[r²SCAN] a-InGaZnO4 (cooling rate 3 K/ps), Ga atom (bonded to 5 O; 3.63 Å from the defect) at an O vacancy (charge 0; the missing O was bonded to 2 Ga and 1 Zn; nearest metals Zn at 1.4 Å, Ga at 1.6 Å, Ga at 2.6 Å, Ga at 3.2 Å and Zn at 3.5 Å) (remark: not checked against measurements; a learned potential made the glass; with the core hole its sign may differ): initial-state gallium 1s core-electron binding energy minus its mean value in the film without defects = 0.02 eV, defect-induced initial-state shift in the Ga 1s binding energy of the same atom = 0.07 eV
[r²SCAN] amorphous Ga2O3, Ga atom (bonded to 4 O; 3.77 Å from the defect) at an O vacancy (charge +2; the missing O was bonded to 3 Ga; nearest metals Ga at 1.7 Å, Ga at 2.0 Å, Ga at 2.0 Å, Ga at 3.0 Å and Ga at 3.5 Å) (remark: not checked against measurements; a learned potential made the glass; includes a lasting rearrangement of the glass; without the cell's charged background, about 0.2 eV higher per unit of positive charge; with the core hole its sign may differ): initial-state gallium 1s core-electron binding energy minus its mean value in the film without defects = 0.17 eV, defect-induced initial-state shift in the Ga 1s binding energy of the same atom = 0.05 eV